Calculated properties

a polar tetragonal (P4mm) PbZr0.5Ti0.5O3(001) slab between the (001) faces of two short-circuited vanadium electrodes (16 cation planes thick, ending in (Zr,Ti)O2 below and PbO above, ordered alloy, bcc V strained to fit the film, single domain, polarized toward the top interface) was studied in r²SCAN+rVV10 (remark: not checked against measurements; the electrode is strained by up to 5.3%; a band edge is near the Fermi level in r2SCAN+rVV10, so carriers may spill into the film), where its fraction of the bulk out-of-plane polarization retained at the center of the film equals 105 %. Within r²SCAN+rVV10 on rev-vdW-DF2 geometries, an ordered monolayer of the phosphonic acid C6H7O3P (R-PO(OH)2 → RPO3H* + H*, R = phenyl, H* on a surface anion) on bare tetragonal SrTiO3(001), TiO2-ended (2.2 molecules per square nanometre, with 2 in the computational cell) (remark: not checked against measurements) is found to have a reaction energy per molecule relative to the uncoated surface and gas-phase molecules (negative = favorable) of -3.65 eV. Within LAK on r²SCAN geometries, an O atom (bonded to 1 In and 3 Zn; 3.11 Å from the defect) at an O vacancy holding one H (charge -1; as H on metal; the missing O was bonded to 2 In and 2 Zn; nearest metals In at 2.0 Å, Zn at 2.0 Å, In at 2.1 Å, Zn at 2.3 Å and Ga at 3.4 Å) in amorphous 2:1:2 indium-gallium-zinc oxide (remark: such values missed their lab check; a learned potential made the glass; it may ionize in a larger cell; metals trap two of the electrons, and in HSE06 such forms are almost never as stable as charge +1) is found to have an oxygen-17 quadrupolar coupling C_Q of -2.81 MHz. Within r²SCAN-D4//rev-vdW-DF2, solid Ni(C9H21Si2)2 (C9H21Si2 has SMILES C[Si](C)(C)C=C[CH-][Si](C)(C)C) (molecular crystal, space group P-1) (remark: the same calculation in rev-vdW-DF2 missed its lab check on differences between like compounds; melting and decomposition are ignored; this method overstates metal-organics' vapor pressures, on average over tenfold) is found to have a log10(p_vap/Pa) at 25 °C of -1.3, a log10(p_vap/Pa) at 100 °C of 2.4, a log10(p_vap/Pa) at 150 °C of 4.2, a log10(p_vap/Pa) at 200 °C of 5.5 and an equilibrium sublimation temperature at p = 1 Torr of 366 K. An O atom (bonded to 3 In and 1 Zn at 2.02 to 2.21 Å) in amorphous indium-zinc oxide (5:1 In:Zn) (no defects, quench #7) was studied in r2SCAN meta-GGA (remark: such values missed their lab check; a learned potential made the glass), where its oxygen-17 quadrupolar coupling C_Q equals 1.89 MHz and its EFG asymmetry parameter η equals 0.56. Within DFT (PBEsol), amorphous Ti60Al15C25 (melt-quenched) (remark: some light atoms bonded to each other; a learned potential made the glass) is found to have a min. Al–Al NN distance of 2.49 angstrom, a shortest d(Al–C) of 1.96 angstrom, a shortest d(Al–Ti) of 2.53 angstrom, a min. C–C NN distance of 1.43 angstrom, a shortest d(C–Ti) of 1.97 angstrom and a min. Ti–Ti NN distance of 2.38 angstrom. Vacancy-mediated migration of Pd in hexagonal vanadium nitride (P-6m2) (on the V sublattice, in a pair with one V vacancy) was studied in r2SCAN meta-GGA (remark: not checked against measurements; a structure wasn't relaxed in its final electronic state; activation energies built on it missed their lab check), where its activation energy for migration within the (001) plane equals 3.09 eV and its upper limit on the migration energy for diffusion in all three dimensions equals 3.14 eV. Within transition-state theory on RPBE with PBEsol's prefactor, a single Zn adatom at a close-packed step of Ta(110) (remark: the same calculation in r2SCAN+rVV10 missed its lab check on barriers; only a scale, as the barrier is under 3 kT) is found to have a terrace hopping rate per path at 400 °C of 1.1e+11 s⁻¹. the third transition state in the aqueous cleavage of the Si-Si bond of SiH-Si at a corner of a ten-atom cage cut from silicon and capped with H, as on a (111) face (a cluster model of silicon) by water (helped by H3PO4) (3 further explicit waters, etchant at 1 mol/L, associative path; at this point: 2 H transfers) was studied in ωB97M-V/SMD//B3LYP-D4, where its IAO charge on the central Si atom equals 0.67 e and its IAO partial charge of the leaving silicon atom equals -0.18 e. Within HSE06 on r²SCAN geometries, a Zn atom (bonded to 4 O at 1.90 to 2.03 Å) in amorphous gallium-zinc oxide (2:1 Ga:Zn) (no defects, quench #7) (remark: such values missed their lab check; a learned potential made the glass) is found to have a ⁶⁷Zn NQCC (C_Q) of 24.6 MHz. Within r2SCAN meta-GGA, a Ga atom (bonded to 4 O; 3.59 Å from the defect) at an O vacancy holding one H (charge +1; as H on metal; the missing O was bonded to 3 In and 1 Ga; nearest metals Ga at 1.8 Å, In at 2.2 Å, In at 2.3 Å, In at 2.8 Å and Ga at 3.4 Å) in amorphous indium-gallium oxide (3:1 In:Ga) (remark: not checked against measurements; a learned potential made the glass; without the cell's charged background, about 0.2 eV higher per unit of positive charge; with the core hole its sign may differ) is found to have an initial-state chemical shift of the Ga 1s binding energy from its mean in the defect-free film of 0.12 eV and an initial-state Ga 1s core-level binding energy shift relative to the same atom in the defect-free structure of 0.01 eV. gaseous GaMe2(tBu) (name: (tert-butyl)dimethylgallium) was studied in G0W0@ωB97X-D3(BJ)//ωB97X-D3(BJ) (remark: not checked against measurements), where its EB of occupied level 8 (numbered from the HOMO, degenerate levels grouped) equals 15.6 eV, its EB of occupied level 9 (numbered from the HOMO, degenerate levels grouped) equals 17.9 eV, its EB of occupied level 10 (numbered from the HOMO, degenerate levels grouped) equals 21.7 eV, its EB of occupied level 11 (numbered from the HOMO, degenerate levels grouped) equals 22.1 eV, its EB of occupied level 12 (numbered from the HOMO, degenerate levels grouped) equals 24.9 eV and its EB of occupied level 13 (numbered from the HOMO, degenerate levels grouped) equals 25.2 eV. Au at the In position (AuIn) in c-indium oxide (In site in a shell of 6 O, mean radius 2.19 Å, charge states +1 and 0 with net moments of 1 μB and 0 μB respectively, the +1 state being metastable) was studied in DD-r²SCAN (remark: one charge is never the lowest (negative U)), where its ΔQ (+1/0) equals 2.84 amu^½ Å and its maximum displacement of any atom between the q = +1 and q = 0 geometries equals 0.27 angstrom. Within PBEsol on HSE06 geometries, Al at the Y position (AlY) in C-type yttrium oxide (charge -1, spin 1/2, on the Y site with 6 O at a mean 2.28 Å, about C1 symmetry, nucleus: Al with 4 O at 1.85 to 1.89 Å, part of the defect, 3.64 Å from the atom with the most spin) is found to have a ²⁷Al quadrupolar coupling constant of -4.28 MHz and a net spin within the atom's Voronoi cell of 0.005 electrons. Within r2SCAN meta-GGA, Ga replacing Si near the interface of Si3N4 on the polar Al0.25Ga0.75N surfaces (2.8 Å into the amorphous Si3N4 from interface 2, the N face, (000-1), of Al0.25Ga0.75N against Si3N4, at a site bonded to 4 N) (remark: one site in one model; a metastable level in HSE06; involves a charge at which the stack's own anions bond to each other; not converged with the cell's size; the same calculation in HSE06 missed its lab check) is found to have a trap energy ET − EV for the +1/0 transition, with respect to the Al0.25Ga0.75N valence band of 1.34 eV. Within rev-vdW-DF2, an ordered monolayer of the amine C10H6F17N (R-NH2 → RNH2*, R = 1H,1H,2H,2H-perfluorodecyl) on adsorbate-free Ag(111) surface (3.47 molecules per square nanometre, with 1 in the computational cell) (remark: this kind of calculation missed its lab check) is found to have a height of the monolayer's topmost atom above that of the uncoated surface, excluding hydrogen atoms of 14.1 angstrom.